First-principles data

r²SCAN+rVV10 run on TiSi2 (010) [Fddd] grown on BiSe2 (100) (remark: this method failed a lab check: work of separation) finished: W_sep = 1.60 J/m2
r²SCAN+rVV10 run on Pnma MoO3(100) on I-42d CuAlSe2(110) finished: W_sep = 0.60 J/m2, shortest distance across the interface = 1.80 Å, dipole-induced potential shift at the interface = 1.09 eV
r²SCAN+rVV10 run on Hf5Te4 (110) grown on ThN (100) finished: W_sep = 1.70 J/m2, shortest distance across the interface = 2.24 Å, contact potential difference Φ(Hf5Te4) − Φ(ThN) = 1.05 eV
r²SCAN+rVV10 run on interface between Bi (0001) and B-terminated CuAl2-structured W2B (001) finished: W_sep = 1.06 J/m2, W_adh (upper limit 2 × metal surface energy) = 0.62 J/m2, contact angle θ = 0 degrees, interface distance d_int = 2.06 Å
r²SCAN+rVV10 run on Cu2MgSiSe4 (110) grown on BaHI (001) finished: W_sep = 0.18 J/m2, shortest distance across the interface = 2.87 Å, dipole-induced potential shift at the interface = 0.32 eV
r²SCAN+rVV10 run on Pt2Si (112) grown on PrCd (100) finished: W_sep = 3.24 J/m2, shortest distance across the interface = 2.82 Å, contact potential difference Φ(Pt2Si) − Φ(PrCd) = 2.40 eV
r²SCAN+rVV10 run on Pt3Sn(111) on BeO(10−10) (wurtzite structure) (remark: this method failed a lab check: a work of adhesion's change between two substrates) finished: W_sep = 0.66 J/m2, W_adh (upper limit 2 × metal surface energy) = 0.66 J/m2, contact angle θ = 128 degrees
r²SCAN+rVV10 run on GaP (110) grown on Sr2GeSe4 (100) finished: W_sep = 0.51 J/m2, shortest distance across the interface = 2.51 Å, dipole-induced potential shift at the interface = 1.61 eV
r²SCAN+rVV10 run on Fm-3m GdSb(100) on P63/mmc Ti3SiC2(10-12) finished: W_sep = 1.52 J/m2, shortest distance across the interface = 2.14 Å, contact potential difference Φ(GdSb) − Φ(Ti3SiC2) = -0.50 eV
r²SCAN+rVV10 run on ThLaTe6 (2L) (remark: this method failed a lab check: work of separation) finished: work of separation W_sep = 0.369 J/m2
r²SCAN+rVV10 run on Cu (100) grown on CoAl2O4 (100) (remark: this method failed a lab check: work of separation) finished: W_sep = 1.61 J/m2
r²SCAN+rVV10 run on interface between AgMg (110) and rhombohedral trifluoride-structured AlF3 (11−20) (remark: this method failed its lab check) finished: W_sep = 0.61 J/m2, W_adh (upper limit 2 × metal surface energy) = 0.61 J/m2, contact angle θ = 116 degrees